DFT results

r2SCAN, quasi-harmonic to first order gives Mg3Ta6O11 (P-3m1) an average linear CTE at 300 K (r2SCAN) of 5.3 ×10⁻⁶ K⁻¹, a r2SCAN average linear TEC in the range 300–1000 K of 6.6 ×10⁻⁶ K⁻¹, an average Grüneisen parameter at 300 K (r2SCAN) of 1.17 and a thermal pressure coefficient αK_T at 300 K calculated with r²SCAN of 3.15 MPa/K.